Computed values

HSE06 gives Cd_Cu (next to 3 Al, 3 Co, 1 Cu and 4 Hf) in trigonal Hf2CoCu3Al2 [P3m1] (1 out of 12) an electronic density of states near the Fermi level (within about 0.4 eV) of 0.354 states/eV per atom.

PBEsol gives Lu_Nb (6-fold site) in tetragonal Nb3B2 [P4/mbm] (8.33% Lu doping) an electronic density of states near the Fermi level (within about 0.4 eV) of 0.392 states/eV per atom.

PBEsol predicts that La2Ni3Ga2 [P21/m] has an electronic density of states near the Fermi level (within about 0.4 eV) of 0.672 states/eV per atom.

AM05 predicts that güggenite (MgCu2O3) has an electronic density of states near the Fermi level (within about 0.4 eV) of 0.359 states/eV per atom.